First-principles data

Compound; Symmetry; Case; Theory; Remark; Result
the reaction Ni(PF3)* → Ni* + PF3* on Al/Ni-terminated NiAl(110); -; -; harmonic transition-state theory on RPBE//rev-vdW-DF2; "an earlier saddle may be higher; the saddle is mainly another motion than the bond's breaking"; "log10 of the rate constant of the forward reaction in s⁻¹ at 200 °C 1.3; log10 of the rate constant of the forward reaction in s⁻¹ at 300 °C 3.2; log10 of the rate constant of the forward reaction in s⁻¹ at 400 °C 4.5; log₁₀(k_−1/s⁻¹), reverse step, per site with θ = 1 for each reacting adsorbate, T = 300 °C 7.7"
amorphous WO3 with 4.1 × 10¹⁴ OH/cm² (model of W native oxide); -; "tetrakis(dimethylamido)hafnium adsorbed on a full inhibitor layer of (dimethylamino)trimethylsilane (bound by SiMe3(NMe2) + H* → SiC3H9* + C2H7N; 2.7 per nm²), simulation cell cross-section 1.46 nm²"; HSE06-D3(BJ)//r²SCAN+rVV10; "not checked against measurements; one patch of a glass that a learned potential made"; non-dissociative adsorption energy (negative if bound) -0.76 eV
β-Si3N4(0001) with NH2 and NH coverages of 6.0 and 6.0 nm⁻²; -; "band of the skeletal bend at C bonded to three C and Hf (mixed with the skeletal bend at CH bonded to two C and Hf; the lower in wavenumber of 2 such; 4 modes per cell) at the reacting site after the step N-H* + Hf(MeCp)2Me(OMe) → N-Hf(MeCp)2(OMe)* + CH4, supercell cross-section 1.5 nm²"; PBEsol; "not checked against measurements; the product may have lower forms; less sure, as it couples to atoms that were held"; integrated IR absorption intensity per cell, polarised along the surface normal 2.6 km/mol
HfN; Fm-3m; O migration by the interstitial mechanism; PBEsol on rescaled r²SCAN geometries; not checked against measurements; "migration energy for three-dimensional diffusion excluding zero-point energy 2.48 eV; 3D diffusion barrier with r2SCAN zero-point correction 2.43 eV"
amorphous HfO2 with 6.7 OH per nm²; -; reaction OH* + benzotriazole → C6H4N3* + H2O, 1.19 nm² cell, gas at 10 Pa; transition-state theory on r²SCAN+rVV10; "not checked against measurements; one patch of a glass that a learned potential made; other bonds change too"; "Arrhenius activation energy for desorption of the gaseous product at 250 °C 1.84 eV; lg(A/s⁻¹), desorption of the gaseous product, T = 250 °C 16.8; log10(k_des/s⁻¹) of the gaseous product at 250 °C -0.9"
reaction Al(N(CH3)2)I2* → AlI2* + N(CH3)2* on Al-terminated θ-CuAl2(001); -; -; harmonic transition-state theory on r²SCAN+rVV10//rev-vdW-DF2; the same calculation in rev-vdW-DF2 missed its lab check on barriers; "log10 of the rate constant of the forward reaction in s⁻¹ at 200 °C 1.9; log10 of the rate constant of the forward reaction in s⁻¹ at 300 °C 4.0; log10 of the rate constant of the forward reaction in s⁻¹ at 400 °C 5.4; log₁₀(k_−1/s⁻¹), reverse step, per site with θ = 1 for each reacting adsorbate, T = 300 °C 5.2; log10 of the reactive sticking coefficient at 300 °C 0.0"
InGaZnO4 in a low-density amorphous state at 4.75 g/cm³; -; "Ga atom (neighbours O at 1.82, 1.83 and 1.89 Å; H at 1.59 Å; nearest metal In at 3.19 Å; 1.59 Å from the defect) at an O vacancy holding one H (charge +1; as H on metal; the missing O was bonded to 2 In and 1 Ga; nearest metals Ga at 1.8 Å, In at 2.3 Å, In at 2.4 Å, Ga at 3.3 Å and Zn at 3.4 Å)"; r²SCAN ΔSCF; "not checked against measurements; a learned potential made the glass; without the cell's charged background, about 0.2 eV higher per unit of positive charge"; ΔBE(Ga 2p) relative to the Ga mean in the defect-free film 0.14 eV
gaseous SiF(NMe2); -; name: (dimethylamido)fluorosilicon; ωB97M-V//ωB97X-D3(BJ); -; "Si 3s contribution to the orbital from which the electron is removed in vertical ionisation 42 %; Si 3p contribution to the orbital from which the electron is removed in vertical ionisation 32 %; F 2p contribution to the orbital from which the electron is removed in vertical ionisation 8 %; N 2p contribution to the orbital from which the electron is removed in vertical ionisation 7 %; C 2p contribution to the orbital from which the electron is removed in vertical ionisation 4 %; hole-orbital RMS radius (vertical ionisation) 1.6 angstrom"
gaseous furan; -; -; binary-encounter-Bethe (BEB) theory on Hartree-Fock orbitals with an ωB97M-V threshold; -; maximum total ionisation cross section by electron impact 9.51 Å²
alpha-aluminum oxide; -; O vacancy complexed with F incorporated on the O sublattice (V_O–F_O), charge 0, spin 1/2, about C1 symmetry, nucleus: F with 3 Al at 1.77 to 2.07 Å, part of the defect, 2.53 Å from the atom with the most spin; HSE06; in a test radical the isotropic part was over 25% off the all-electron value; "isotropic ¹⁹F hyperfine coupling constant 1152 MHz; anisotropic hf coupling A_aniso of ¹⁹F (A∥ = A_iso + 2A_aniso) 76.3 MHz"
Mo((CH3)3CN)2(N(CH3)2)2 adsorbed on Mo(110) precovered with 1.1 (CH3)3CN per nm²; -; cell cross-section 1.75 nm^2; rev-vdW-DF2; "this method missed its lab check on clean surfaces; an adsorbed state may be short-lived"; "adsorption energy, with more negative values meaning stronger binding -4.26 eV; shift in adsorption energy vs. the clean surface (positive if weaker) 0.42 eV"
bare Ru(0001) slab; -; "(cyclopentadienyl)tris(dimethylamido)hafnium adsorbed on a full inhibitor layer of trichloro(propyl)silane (bound by Si(nPr)Cl3 → SiC3H7Cl* + 2 Cl*; 1.3 per nm²), less one molecule per cell,, simulation cell cross-section 1.57 nm²"; transition-state theory on r²SCAN+rVV10; "not checked against measurements; the inhibitors move aside, over an unknown barrier; with estimated vibrations"; "Arrhenius activation energy of molecular desorption at 250 °C 3.85 eV; log10(ν_des / s⁻¹) for desorption of the intact molecule at 250 °C 23.9; 150 °C rate constant for desorption as the intact molecule, as log10(k/s⁻¹) -22.0; 250 °C rate constant for desorption as the intact molecule, as log10(k/s⁻¹) -13.2; 350 °C rate constant for desorption as the intact molecule, as log10(k/s⁻¹) -7.3"
InMe3 adsorbed on bare W(110); -; coverage 0.88 per nm², reacted: split into InCH3 (on W) and 2 × CH3 (on W), 2 In-C bonds opened; r²SCAN+rVV10; -; "shortest bond from adsorbate In to surface W 2.79 angstrom; shortest bond from adsorbate C to surface W 2.27 angstrom; shortest bond from adsorbate H to surface W 2.21 angstrom"
aluminum (Al); Fm-3m; freestanding 3.91 nm thick membrane with (111) surface orientation, made, 17-layer slab; RPBE on rescaled r²SCAN geometries; -; g(E_F), electronic density of states per atom at the Fermi level 0.410 states/(eV atom)
amorphous Ga2O3; -; "O atom (bonded to 3 Ga; 2.73 Å from the defect) at an O vacancy holding one H (charge -1; as H on metal; the missing O was bonded to 4 Ga; nearest metals Ga at 1.2 Å, Ga at 1.5 Å, Ga at 3.2 Å, Ga at 3.4 Å and Ga at 3.4 Å)"; r²SCAN; "such values missed their lab check; a learned potential made the glass; metals trap two of the electrons, and in HSE06 such forms are almost never as stable as charge +1"; "NQCC C_Q for ¹⁷O 6.89 MHz; electric-field-gradient (EFG) asymmetry η 0.45"
dangling bond on a silicon atom with two nitrogen and one oxygen nearest neighbors, in the vicinity of the Si4O5N2/Si(001) interface; -; 4.1 Å into the amorphous Si4O5N2 from interface 1, total charge 0, reaction: Si-Cl + H2O → Si-OH + HCl; r²SCAN+rVV10; "one path at one site in one model; an end point may not be fully relaxed; not checked against measurements"; "energy of the transition state with respect to a lone neutral passivated site and a free H2O molecule 0.26 eV; FS energy vs. lone neutral passivated center and H2O(g) -0.53 eV"
ZB indium phosphide; -; Sb incorporated on the In sublattice (Sb_In); r²SCAN+rVV10; -; "Bader charge on Sb for defect charge state q = +2 0.88 e; Bader charge on Sb for defect charge state q = +1 0.80 e; Bader charge on Sb for defect charge state q = 0 0.76 e"
amorphous oxide with a metal composition of In:Ga:Zn = 3:2:1; -; O atom (bonded to 1 In and 2 Ga at 1.85 to 2.20 Å), defect-free, melt-quenched sample 2; r²SCAN with semicore states; "such values missed their lab check; a learned potential made the glass"; NQCC C_Q for ¹⁷O 6.06 MHz
bare Cu(100); -; ordered monolayer of the phosphonic acid C12H27O3P (R-PO(OH)2 → RPO3H* + ½ H2, R = dodecyl), 5.26 molecules per nm², 2 per cell; rev-vdW-DF2; "not checked against measurements; a proton has passed between the heads, so the equation gives their average form"; "monolayer formation energy per molecule from the uncoated substrate and the vapor (negative values favorable) -2.64 eV; ΔE_rxn per unit area (vs uncoated surface + gas, negative if exothermic) -13.9 eV/nm²"
dehydrated a-SiO2 (1.4 free OH nm⁻², strained and exposed Si); -; "reaction [C6H5N]H* + MoO2Cl2 → [C6H5N]MoO2Cl* + HCl at a full inhibitor layer of aniline (bound by aniline → C6H6N* + H*; 1.4 per nm²), simulation cell cross-section 1.45 nm²"; r²SCAN+rVV10; "not checked against measurements; one patch of a glass that a learned potential made; the slab has a lower form"; "apparent barrier (transition state vs. separated reactants) 0.49 eV; barrier height measured from the adsorbed state 1.28 eV; energy change of reaction from isolated reactants to adsorbed products -0.03 eV; reaction energy from the separated reactants to the separated products 0.35 eV"
gas-phase dissociation WOCl4(PMe3) → WCl4(PMe3) + O; -; -; ωB97M-V//ωB97X-D3(BJ); not checked against measurements; bond strength (BDE, 0 K) 5.25 eV
gas-phase reaction HfCl4 + Si(NH2)3 → HfCl3 + SiCl(NH2)3; -; "second reactant: a molecular model of a K centre, which is a threefold Si with an unpaired electron; surface modeled: silicon nitride"; ωB97X-D3(BJ); another of the model's groups binds in the highest saddle, which may lie too low; "ΔS‡ (298 K, 1 bar, doublet path, vs. separated reactants) -191.7 J/(mol K); zero-point vibrational energy contribution to the enthalpy of activation from separated reactants along the doublet path 10.6 kJ/mol"
free-standing Hf0.5Zr0.5O2 slab (parent phase: polar orthorhombic Pca21, orientation: (111), cation layers: 3); -; polarization along the c axis, alternating Hf/Zr layers, coverage of 4 H2O per 45 Å² on each surface; r²SCAN on r²SCAN+rVV10 geometries; "not checked against measurements; includes the effect of the field from its faces' net charge"; "surface excess energy per unit area relative to the parent crystal and gaseous H2O at 0 K, averaged over both sides -0.277 J/m^2; total energy referenced to the bulk monoclinic (P21/c) crystal and isolated H2O molecules at T = 0 K -76.1 meV per cation"
HfO2:La,Ti (P21/c monoclinic), La on 12.5% and Ti on 6.25% of cation sites, compensating vacancies on 3.12% of O sites; -; no applied stress, one SQS realization with cell contents Hf26La4Ti2O62; r²SCAN+rVV10; not checked against measurements; "Hill average of the bulk modulus, K_H 184 GPa; modulus of rigidity (Hill average) 83 GPa"
MoO2 + I⁺ + 2e⁻ channel in the electron ionization of gas-phase MoO2I; -; -; PBE0-D3(BJ)//ωB97X-D3(BJ); "not checked against measurements; includes a large, rough spin-orbit shift"; thermodynamic threshold energy at 0 K 13.56 eV
gaseous Al(CH3)2; -; -; ωB97X-D3(BJ); -; dipole moment 0.54 D
reaction (CF3)2CHOH(g) + e⁻ → CF3CH(CF2)OH⁺(g) + F(g) + 2e⁻; -; parent molecule: hexafluoroisopropanol; ωB97M-V//ωB97X-D3(BJ); -; thermodynamic threshold energy at 0 K 13.59 eV
gas-phase addition reaction of MoO2Br2 with NH3 giving Mo(NH2O)(OH)Br2; -; -; PBE0-D3(BJ)//ωB97X-D3(BJ); "not checked against measurements; part of the path wasn't followed, so the barrier may be higher"; TS enthalpy at 298 K vs. separated reactants (triplet path, step 2 of 2) 266.8 kJ/mol
SiH2(OH)-GeH3 cluster model of SiGe at the second transition state of Si–Ge cleavage by F⁻(aq); -; "3 further explicit waters, etchant at 1 mol/L, associative path; at this point: Si-Ge breaks"; B3LYP-D4/C-PCM; -; "Si–Ge distance to the leaving group 3.154 angstrom; modulus of the imaginary frequency ω_i 66 cm⁻¹"
gas-phase reaction La(NiPr2)3 → La(NiPr2)2 + NiPr2; -; -; ωB97M(2)//PBE0-D3(BJ); not checked against measurements; bond dissociation enthalpy at 298 K 352.0 kJ/mol
wurtzite gallium nitride; P63mc; native Ga interstitial (Ga_i), lowest formation energy configuration for each q; HSE06; not checked against measurements; "relaxation volume ΔV_rel of the +1 charge state, Fermi energy at the valence band edge 19.6 Å3; relaxation volume for q = +1, E_F at the CBM 25.7 Å3; strain derivative of the defect formation energy, dE_f/dε, for biaxial tension in the (001) plane, q = +1, E_F at the VBM -179 meV/%; rate of change of the formation energy with uniaxial-stress tensile strain along [100], q = +1, Fermi energy at the valence band edge, lowest value over orientations -109 meV/%; upper limit over orientations of the formation energy vs. tensile strain slope, uniaxial stress along [100], charge +1, Fermi energy at the valence band edge -36 meV/%"
otherwise clean 2×1-reconstructed Ge(001) under an in-plane strain of +1.5%; -; reaction H* + H* → H2(g) (recombinative desorption) at neighbouring atoms of two dimers in one row (Ge-H and Ge-H), periodic surface cell, 2.64 nm²; transition-state theory on rev-vdW-DF2//r²SCAN+rVV10; r2SCAN+rVV10 missed its lab check on barriers; "log10 of the rate constant in s⁻¹ at 300 °C 2.6; log10 of the rate constant in s⁻¹ at 400 °C 4.2; log10 of the rate constant in s⁻¹ at 500 °C 5.4"